Computed values

Task: estimate the transition-state theory on HSE06-D3(BJ)//r2SCAN+rVV10 result for the reaction O-[C3H9Si]* + Hf(OiPr)4 → O-Hf(OiPr)3* + [C3H9Si]OiPr (Hf(OiPr)4 = tetraisopropoxohafnium) at a full inhibitor layer of (dimethylamino)trimethylsilane (bound by SiMe3(NMe2) + H* → SiC3H9* + C2H7N; 2.8 per nm²), less one molecule per cell, on a-SiO2 slab with 4.1 surface OH per nm² (1.45 nm² cell, gas at 10 Pa) (remark: not checked against measurements; crowded by its periodic images; from a constrained structure, not a true saddle; one patch of a glass that a learned potential made; the slab has a lower form; the top may be a constrained point on the way into the layer; with estimated vibrations).
Answer: log10 of the net rate per site in s⁻¹, ignoring competing reactions (150 °C) -2.9, log10 of the net rate per site in s⁻¹, ignoring competing reactions (250 °C) -3.3 and log10 of the net rate per site in s⁻¹, ignoring competing reactions (350 °C) -3.6